DFT results

DFT (PBEsol) predicts that tetragonal indium gallium selenide (InGa2Se4) (space group P-42m) (+2.4% biaxial strain in the (100) plane) has a DOS within ~0.2 eV of EF of 0.342 states/eV per atom, a strain energy Es of 0.468 meV atom⁻¹ and a mean in-plane normal stress in the tension-positive convention of 0.099 GPa. HSE06+D3 gives SbOI (space group P4/nmm) a calculated electronic band gap of 2.0 eV. DFT (PBEsol) gives TaAs2 (space group C2/m) (+1.5% uniaxial strain along [010]) a strain energy Es of 2.465 meV atom⁻¹ and a σ (uniaxial, tension positive) of 2.953 GPa. HSE12 gives hexagonal intermetallic MgCdCu3Al (space group P63mc) a DOS within ~0.4 eV of EF of 0.148 states/eV per atom. mBEEF gives WRh3 (space group Pm-3m) a calculated electronic band gap of 0.0 eV. DFT (PBEsol) gives monoclinic Li2PbGeS3Se (space group Cm) a calculated minimum vertical band gap of 2.047 eV. rev-vdW-DF2 gives trigonal AsSeBr (space group P3m1) a mean atomic volume of 26 Å³/atom. DFT-LDA predicts that cubic intermetallic NpZn3 (space group Pm-3m) (remark: not the ground state) has a mean atomic volume of 18 Å³/atom.